Formula  Symmetry  Theory  L*  a*  Colour coordinate b*  Chroma C*
Ni-Ag-Al compound NiAgAl$_2$  P4/mmm, No. 123  DFT (r2SCAN)  78  1  -4  4